compound & symmetry & theory & incompressibility [GPa] \\
\hline
YHf4Ru5 & P4/mmm & r2SCAN meta-GGA & 185 \\
ZnMnF4 & Pnc2 & r2SCAN+U & 94 \\
SrAg & Pnma, #62 & r2SCAN meta-GGA & 30 \\
Y$_{4}$Rh$_{2}$Ir & R$\bar{3}$m, #166 & r2SCAN meta-GGA & 94 \\
Ba2RhN & P4/mmm & r2SCAN+rVV10 & 55 \\
C$_{9}$H$_{6}$F$_{3}$NOS & P2$_{1}$, #4 & r2SCAN+rVV10 & 11 \\
BaHfZn$_{4}$ & P6/mmm, #191 & r2SCAN meta-GGA & 63 \\
ScMg$_{3}$Rh$_{4}$ & R$\bar{3}$m, #166 & r2SCAN meta-GGA & 134 \\